DFT results

We ran MACE-MPA-0 (machine-learned potential) on TaGa (Cmcm) (remark: without LO-TO splitting) and found that its highest zone-center phonon frequency is 274 cm⁻¹.